extra H atom at an interstitial site near the amorphous HfO$_{2}$/amorphous SiO$_{2}$ interface, 3.8 Å from interface 1 in a-HfO$_{2}$, bonded to 1 O for q = +1 and to 3 Hf for q = -1, E$_{F}$ at the VBM of a-HfO$_{2}$, relative to H$_{2}$ molecules / HISS (remark: one site in one model; not checked against measurements) / formation energy of the +1 charge state: -4.20 eV / formation energy of the 0 charge state: 2.47 eV / formation energy of the -1 charge state: 4.95 eV